compound & space group & functional & remark & result \\
\hline
AgAuZn₆ & P6̄m2, no. 187 & r²SCAN & - & plasma frequency 8.42 eV; √⟨v_F²⟩ 13.9 ×10⁵ m/s; bulk resistivity × electron mean free path 9.82 ×10⁻¹⁶ Ω m²; minimum plasma frequency 8.34 eV; largest principal value of ωp 8.59 eV; ρλ product along the best axis 9.35 ×10⁻¹⁶ Ω m² \\
Ca3TeO6 & R-3 & r²SCAN & - & EFG tensor eigenvalue Vzz for Ca -1.71 ×10²¹ V/m²; electric field gradient asymmetry η at the calcium nucleus 0.37; unsigned quadrupole coupling constant (QCC) of Ca 1.69 MHz; maximum calcium nuclear quadrupole resonance (NQR) frequency 0.356 MHz \\
Na₂Tl₂P₂Se₆ & C2/m, no. 12 & r2SCAN+rVV10 & - & average Bader volume of Na 11.0 Å³; average Bader volume of Tl 35.1 Å³; average Bader volume of P 14.8 Å³; average Bader volume of Se 35.7 Å³ \\
Sr₃CuGe₂ & Pnma, no. 62 & r²SCAN & - & average Bader volume of Sr 22.6 Å³; average Bader volume of Cu 21.8 Å³; average Bader volume of Ge 42.3 Å³ \\
Y4Al4O11 & Pm & r2SCAN shifted to the HSE06 gap & - & direct optical absorption onset E_onset at 1 μm⁻¹ 2.89 eV; computed absorption onset relative to the band gap 0.08 eV; direct optical absorption onset E_onset at 10 μm⁻¹ 3.02 eV; direct absorption coefficient at 589 nm 0.00 per μm; limiting efficiency of a 0.5-micrometre-thick solar cell based on the direct absorption spectrum 5.7 % \\
BaMg₂Bi₂ & Fddd, no. 70 & r2SCAN+rVV10 & - & electron effective mass along the a axis 0.15 m₀; conduction-band effective mass along b 0.40 m₀; conduction-band effective mass along c 0.96 m₀ \\
Hf₂Pt₂AlBi & I4̄2d, no. 122 & r²SCAN & - & r2SCAN band gap without spin-orbit coupling 0.98 eV \\
Mo₂Ga₂Al₇ & C2/m, no. 12 & r²SCAN & - & g(EF) 0.26 per eV per atom \\
MnPd₁₂Pt₃ & P4/mmm, no. 123 & r²SCAN & - & distance between the nearest manganese and palladium atoms 2.75 Å; first-neighbor distance r(Pd–Pd) 2.75 Å; distance between the nearest palladium and platinum atoms 2.76 Å \\
PO₂F & P2₁2₁2₁, no. 19 & r2SCAN+rVV10 & - & bulk modulus B0 26 GPa \\
Ca₂Mg₃Al & R3̄m, no. 166 & r²SCAN & - & unscreened Drude plasma energy 4.78 eV; smallest principal value of unscreened ħω_p 4.46 eV; energy of the lowest plasmon mode 10.78 eV; negative of the ratio of the real to the imaginary part of the permittivity at 633 nm 1.5; αs (opaque sample) 25 %; visible light transmittance of a 10 nm film 41 % \\
Sc₅ZnGa₄ & P4/mmm, no. 123 & r²SCAN & - & interband part of Im ε(ω) at a photon energy of 3 eV 16; interband part of Im ε(ω) at a photon energy of 5 eV 8.5 \\
CsHSO₄ & P2₁/m, no. 11 & r²SCAN & - & distance between the nearest hydrogen and oxygen atoms 1.20 Å; distance between the nearest sulfur and oxygen atoms 1.44 Å; distance between the nearest cesium and oxygen atoms 3.13 Å \\
Rh₃PtGa & C2/c, no. 15 & r²SCAN & - & CIELAB lightness 87; color coordinate a* 0.00; b* value 4; C* value in CIELAB color space 4 \\
CeNiSnH & Pnma, no. 62 & r²SCAN & metallic, and in good metals electrons carry most of the heat & K/μ 1.71; longitudinal speed of sound 4.24 km/s; sound velocity vT (shear mode) 2.43 km/s; average elastic wave velocity vm 2.70 km/s; Debye temperature 313 K; lower limit of lattice thermal conductivity 0.77 W/(m K) \\
Ca₄Ag₃F₁₂ & Im3̄, no. 204 & r²SCAN & - & g(EF) 0.79 per eV per atom \\
Cs₂Pd₂UTe₄ & C2/m, no. 12 & r2SCAN+rVV10 & - & EFG tensor eigenvalue Vzz for Cs -7.98 ×10²¹ V/m²; electric field gradient asymmetry η at the cesium nucleus 0.09; unsigned quadrupole coupling constant (QCC) of Cs 0.662 MHz; maximum cesium nuclear quadrupole resonance (NQR) frequency 0.142 MHz; EFG tensor eigenvalue Vzz for Pd 6.24 ×10²¹ V/m²; electric field gradient asymmetry η at the palladium nucleus 0.87 \\
MnSO₃ & R3̄, no. 148 & r2SCAN+U & - & bulk modulus B0 68 GPa \\
C₁₇H₁₁N₃O₃ & P2₁, no. 4 & r2SCAN+rVV10 & - & average Bader volume of C 9.4 Å³; average Bader volume of H 5.6 Å³; average Bader volume of O 16.4 Å³; average Bader volume of N 14.2 Å³ \\
Ho5Tl3 & P63/mcm & r²SCAN & - & average interband ε₂ between 800 and 2500 nm 27 \\
Au₅ZnBi & P4/mmm, no. 123 & r²SCAN & - & volume-normalized absorption cross section of a small nanosphere in water (400–700 nm) 19 μm²/μm³; volume-normalized absorption cross section of a small nanosphere in water (700–1350 nm) 2.1 μm²/μm³ \\
ZnCoRhO4 & Imma & r2SCAN+U & - & effective mass of electrons 0.82 m₀ \\
CaMoON₂ & P1, no. 1 & r²SCAN & - & stiffness coefficient c11 282 GPa; stiffness coefficient c12 105 GPa; stiffness coefficient c13 74.9 GPa; stiffness coefficient c22 250 GPa; stiffness coefficient c23 65.3 GPa; stiffness coefficient c33 204 GPa \\
MgCd(AsO₄)F & C2/c, no. 15 & r²SCAN & - & distance between the nearest arsenic and oxygen atoms 1.69 Å; distance between the nearest magnesium and fluorine atoms 1.93 Å; distance between the nearest cadmium and fluorine atoms 2.23 Å \\
Fe₆O₅F₇ & P1, no. 1 & r2SCAN+U & - & shear modulus of elasticity 58.7 GPa; Young's modulus of elasticity 155 GPa; Poisson's coefficient ν 0.32; ρ_calc 4.53 g cm⁻³; bulk modulus under hydrostatic loading 144 GPa; Ranganathan–Ostoja-Starzewski anisotropy index 1.4 \\
Sr₆Te₃Se₂S & C2/m, no. 12 & r2SCAN+rVV10 & - & formation enthalpy -2.20 eV/atom \\
K₂LiCdCl₅ & Cmc2₁, no. 36 & HSE06 & - & computed minimum direct band gap 5.17 eV; computed Eg (with SOC) 5.16 eV \\
SrPt₂Ge & Pnma, no. 62 & r²SCAN & - & D(EF) with spin-orbit interaction 0.37 per eV per atom \\
LiCe₂Cl₆ & P2₁/c, no. 14 & HSE06 & - & computed minimum direct band gap 0.25 eV \\
Ca₃Ag₂ & Immm, no. 71 & r²SCAN & - & occupation n_4d per Ag atom 9.9; Ag 4d-band center vs. EF (occupied states) -5.05 eV \\
Gd₂Ag₂SeS₃ & Cm, no. 8 & r²SCAN & - & highest spin moment in any atom-centred sphere 6.96 μB \\
MnPt₉Zn₂ & P4/mmm, no. 123 & r²SCAN & metallic, and in good metals electrons carry most of the heat & K/μ 2.90; longitudinal speed of sound 4.33 km/s; sound velocity vT (shear mode) 2.10 km/s; average elastic wave velocity vm 2.36 km/s; Debye temperature 286 K; lower limit of lattice thermal conductivity 0.79 W/(m K) \\